Simulation summary

crystal & system & functional & remark & shortest Al–Al distance [Å] & minimum Al–Ta pair distance r$_{min}$ [Å] & minimum Al–C pair distance r$_{min}$ [Å] & shortest Ta–Ta distance [Å] & minimum Ta–C pair distance r$_{min}$ [Å] & shortest C–C distance [Å] \\
\hline
amorphous Ta36Al24C40 & melt-quenched & DFT-PBEsol & some light atoms bonded to each other; a learned potential made the glass & 2.48 & 2.60 & 1.91 & 2.67 & 2.01 & 1.37 \\